| formula | symmetry | theory | density [g/cm³] |
|---|---|---|---|
| TbMgCo4 | F-43m | r²SCAN | 8.06 |